Simulation summary

With DD-r²SCAN, we obtain for the N-Si pair (NC–SiC) in diamond (C) (lowest formation energy configuration for each q) a defect relaxation volume for q = 0 of 10.2 Å³, a minimum dE_f/dε over defect orientations for biaxial tensile strain in the (001) plane, charge state 0 of -575 meV/%, a largest (most positive or least negative) strain derivative of the formation energy among defect orientations, (001) biaxial tension, q = 0 of -448 meV/%, a strain derivative of the defect formation energy for uniaxial stress along [110] (tensile strain positive), charge state 0, minimum over defect orientations of -375 meV/% and a highest slope of formation energy vs. tensile strain among defect orientations, uniaxial stress along [110], charge 0 of -191 meV/%. With harmonic transition-state theory on rev-vdW-DF2, we obtain for the reaction AlHCl* → AlCl* + H* on Al-terminated γ-TiAl(110) (remark: this method missed its lab check on barriers; no saddle was found on the path) a 200 °C forward rate constant, log10(k/s⁻¹) of 13.0, a 300 °C forward rate constant, log10(k/s⁻¹) of 13.1, a 400 °C forward rate constant, log10(k/s⁻¹) of 13.1 and a common logarithm of the rate constant of the back reaction in s⁻¹ per site, at 300 °C and unit coverages of 8.3.